Computed values

We ran PBEsol on Ni2Si3 (#164) (lattice fixed to that of Ni2Ga3) and found that its electronic density of states near the Fermi level (within about 0.2 eV) is 0.520 states/eV per atom.
When Hf4Zr2CS5 (Cm) is calculated with r2SCAN, the calculated E_gap is 0.00 eV.
We ran GLLB-SC on h-BN (#194) (+1% uniaxial strain parallel to [0001]) and found that its me* is 0.69 m_e.
When Ga3P2As (#44) is calculated with PET-OMat-S (machine-learned potential), the Voigt–Reuss–Hill shear modulus is 45.49 GPa and the polycrystalline Young's modulus (Hill) is 112.1 GPa.
We ran PBE on Zr8Co3Cu (#21) and found that its maximum spin magnetic moment on a single atom is 0.000 μB.
When Ir5CoAl6 (Cmmm) (+1% uniaxial strain along [100]) is calculated with PBE, the lattice constant a is 4.284 Å, the unit-cell parameter b is 12.71 Å, the c is 5.951 Å, the ρ is 12.12 g/cc, the mean nearest-neighbour distance is 2.561 Å and the smallest first-neighbour distance of cobalt is 2.539 Å.
We ran LDA on BaCdPb2 (#38) and found that its electronic density of states near the Fermi level (within about 0.2 eV) is 0.420 states/eV per atom and its Fermi-surface average of vF is 5.734 10⁵ m/s.
We ran LDA on In3GaTeSe3 (#8) (+1% uniaxial strain parallel to [001]) and found that its atomic volume is 28.8 Å3/atom.
We ran PBEsol on SnSi3O8 (Imm2) and found that its heat of formation is -2.45 eV per atom.
When BaZrIn3Sn3 (#99) is calculated with SevenNet-0 (machine-learned potential) (remark: doubtful: it relaxed to a cell whose proportions differ from the given one's by over 8%), the heat of formation is -0.30 eV per atom.
When HfN (#225) (lattice fixed to that of TiN) is calculated with PBEsol (remark: without LO-TO splitting), the ω_max(Γ) is 715 cm-1.
We ran PBEsol on trirutile-type MgTa2O6 (remark: doubtful: the k-points may have missed a band edge, or a crossing of bands) and found that its me* is 1.31 m_e.